Computed values

| crystal | theory | remark | result |
|---|---|---|---|
| cubic BaF2 (111)/orthorhombic GeSe (001) stack | r2SCAN+rVV10 with HSE06 band edges | - | valence offset (film less substrate) -4.24 eV; conduction offset (film less substrate) 3.27 eV |
| cubic NaBr (100)/rhombohedral KNO3 (11-20) stack | r2SCAN+rVV10 with HSE06 band edges | - | valence offset (film less substrate) 1.26 eV; conduction offset (film less substrate) 1.54 eV |
| hexagonal YSi2 (10-11) on tetragonal Cu2ZnGeS4 (001) | r2SCAN+rVV10 | this method failed a lab check: work of separation | work of separation 0.904 J/m² |
| I4/mmm In(101) on Pm-3m LaCd(100) | r2SCAN+rVV10 | - | work of separation 2.00 J/m²; shortest distance across 3.25 Å; contact potential 1.20 eV |
| hexagonal Lu (10-10) on orthorhombic Y3GaO6 (110) | r2SCAN+rVV10 | - | shortest distance across 2.11 Å; interface dipole 1.70 eV |
| cubic Al (100) on tetragonal LaOF (001), fit 3 | r2SCAN+rVV10 | - | shortest distance across 1.86 Å; interface dipole 1.04 eV |
| Cm B4C(010) on P-4m2 CdZnTe2(100) [zincblende (110)] | r2SCAN+rVV10 | - | work of separation 1.66 J/m²; shortest distance across 2.22 Å; interface dipole -0.338 eV |
| I41/a SrMoO4(001) on P63mc ZnO(11-20) | r2SCAN+rVV10 with HSE06 band edges | - | valence offset (film less substrate) -1.34 eV; conduction offset (film less substrate) 1.32 eV |
| F-43m NdPdBi(110) on P63mc BeO(11-20) | r2SCAN+rVV10 with HSE06 band edges | 4f levels left out | valence offset (film less substrate) 5.40 eV; conduction offset (film less substrate) -3.98 eV |
| tetragonal Mo5Si3 (100) on tetragonal MoSi2 (001) | r2SCAN+rVV10 | - | work of separation 4.17 J/m²; shortest distance across 2.30 Å; contact potential -0.284 eV |
| Cmce Ga(001) on Im-3m W(111) | r2SCAN+rVV10 | - | work of separation 4.20 J/m²; shortest distance across 2.59 Å; contact potential -0.0414 eV |
| hexagonal Nb5N6 (10-10) on cubic Au (100), fit 4 | r2SCAN+rVV10 | - | work of separation 2.79 J/m²; shortest distance across 2.67 Å; contact potential -1.51 eV |